DFT results

Calculations on an O atom (in CHO2; bonded to C, and to Zn of the surface; one of 2 alike) of the adsorbed product of the step OH* + HCOOH → O2CH* + H2O on hydroxylated wurtzite ZnO(0001), with 5.6 bridging OH per nm² (coverage 0.92 per nm²) with r2SCAN ΔSCF on r2SCAN+rVV10 geometries (remark: the slab has an unscreened polarization field; the product may have lower forms) yield a ΔBE_final(O 1s) vs. substrate peak of 1.29 eV.